DFT results

1. cubic Fe3GeNb4 (#229), double counting: fixed, bands: r2scan, kelvin: 600: r2SCAN+DMFT at 600 K with a fixed double counting magnetic-ion character at the poorer band edge in DMFT, set to 0 if gapless or if a wide band determines the gap 0.00 %
2. orthorhombic FSbSr2 (#59): r²SCAN net magnetic moment μ 0.0 μB per atom
3. half-Heusler PdSbTi, double counting: fixed, bands: pbesol, kelvin: 600: PBEsol+DMFT at 600 K with a fixed double counting, paramagnetic PM-state E_gap (DMFT) 0.0 eV, DMFT mass enhancement 1.53, γ per formula unit (DMFT) 18.3 mJ/(mol K²), largest long-lived local moment along one axis in paramagnetic DMFT 0.67 μB, largest DMFT instantaneous on-site magnetic moment (z component) 1.73 μB
4. Sr5O4 (I4/m): r²SCAN volume 20 Å³ per atom